Simulation summary

Sc6Al2O (Fm-3m) was studied in vdW-DF2, where its lowest optical-branch frequency at the BZ center (negative for an imaginary mode) equals 91.38 1/cm.
Within GGA-PBEsol, TiTeSe4O12 (P-1) (remark: doubtful) is found to have a direction-averaged hole mass m_h (harmonic mean) of 1.545 m0.
PtSSe (R3m) (R3m ordering, 50% unlike pairs) was studied in rev-vdW-DF2, where its E − E(R-3m order, 25% unlike pairs) equals -0.934 meV/atom.
Within vdW-DF3-opt1, Li3MgPt4Zn4 (Cm) is found to have a DOS near E_F (about ±0.4 eV) of 0.243 states/eV per atom.
Within HSE12s, Ba3MnSb2O6 (P-3m1) (at a pressure of 9 GPa) is found to have a magnetic moment per atom of 0.37 μB per atom.
Y2SiCrO8 (I-4) (at a pressure of 4 GPa) was studied in HSE06+BSE, where its binding energy of the lowest Q = 0 exciton equals 0.623 eV.
Within HSE, PtNi2CuAl4 (P4mm) is found to have a lowest optical-branch frequency at the BZ center (negative for an imaginary mode) of 74.39 1/cm.
Within r²SCAN, Hf2Co3Zn (P-3m1) is found to have a DOS near E_F (about ±0.4 eV) of 0.483 states/eV per atom and a highest spin moment of any atom of 1.103 μ_B.
Within r2SCAN-L, NbRh2 (Fd-3m) (constrained to the NbCo2 lattice) is found to have a DOS near E_F (about ±0.2 eV) of 1.153 states/eV per atom.
HfPdAgAl (P4_2/mmc) was studied in r²SCAN, where its DOS near E_F (about ±0.4 eV) equals 0.374 states/eV per atom.
MoSn2SSe5 (P3m1) was studied in BEEF-vdW (remark: doubtful: it includes the strain energy of another functional's geometry), where its E_form equals -0.27 eV atom⁻¹.
Within PET-OMat-S (machine-learned potential), K2In2S3Te (C2) (+2% biaxial strain in the (010) plane, other dimensions held) is found to have an E(ε) − E(0) of 3.990 meV/atom and a mean in-plane stress (negative in compression) of 0.901 GPa.